We ran r2SCAN on K2Ni3Te4 [Fmmm] and found that its net magnetization is 0.0 μB/atom. When HfMoTe2S2 [P3m1] is calculated with PBEsol, the net magnetization is 0.0 μB/atom. We ran r2SCAN on LuMgSn [I4/mmm, No. 139] and found that its net magnetization is 0.0 μB/atom. We ran r2SCAN on SrIr₂Sb₂ [I4/mmm, No. 139] and found that its net magnetization is 0.0 μB/atom. When shandite Rh3Sn2S2 [R-3m] is calculated with r2SCAN, the net magnetization is 0.1 μB/atom. We ran r2SCAN+rVV10 on ordered K₁.₅Na₁.₅TlBr₄ [R3̄m, No. 166] and found that its net magnetization is 0.0 μB/atom. When K2TeSe3 [P-3] is calculated with r2SCAN+rVV10, the net magnetization is 0.0 μB/atom. When Mg₂NCl [I4̄2d, No. 122] is calculated with HSE06, the net magnetization is 0.0 μB/atom. When K2Fe2O(BO3)2 [P321] is calculated with r2SCAN, the net magnetization is 0.0 μB/atom. When Ti₃SiC₄ [Immm, No. 71] is calculated with r2SCAN, the net magnetization is 0.0 μB/atom. When LiTl₄Cl₅ [P4/m, No. 83] is calculated with r2SCAN+rVV10, the net magnetization is 0.0 μB/atom. When BeTe₂ [P4̄2₁m, No. 113] is calculated with rVV10, the net magnetization is 0.0 μB/atom. We ran r2SCAN+rVV10 on CsTl2SbTe4 [I-42m] and found that its net magnetization is 0.0 μB/atom. We ran r2SCAN on Na2AuF5 [Immm] and found that its net magnetization is 0.0 μB/atom. We ran r2SCAN on Ni₃Ge [Fm3̄m, No. 225] and found that its net magnetization is 0.0 μB/atom. When Cu3MgScS4 [P-43m] is calculated with r2SCAN, the net magnetization is 0.0 μB/atom. When Ta₄WReTe₂ [P4mm, No. 99] is calculated with r2SCAN+rVV10, the net magnetization is 0.0 μB/atom. When antiperovskite Sr₃GeO [Pnma, No. 62] is calculated with r2SCAN+rVV10, the net magnetization is 0.0 μB/atom. We ran PBE on Cu₃O₄ [Pm3̄n, No. 223] and found that its net magnetization is 0.0 μB/atom. When LiGa₂BrCl₆ [Cc, No. 9] is calculated with r2SCAN+rVV10, the net magnetization is 0.0 μB/atom. When Rb₂MoCl₄ [P4/mmm, No. 123] is calculated with r2SCAN+U+rVV10, the net magnetization is 0.0 μB/atom. We ran r2SCAN on LaGdCuO₄ [Cmcm, No. 63] and found that its net magnetization is 0.0 μB/atom. When CuF₆ [R3̄, No. 148] is calculated with r2SCAN, the net magnetization is 0.1 μB/atom. When Fe₄AlSi₃ [R3, No. 146] is calculated with PBEsol (remark: the magnetic order is undecided), the net magnetization is 0.1 μB/atom.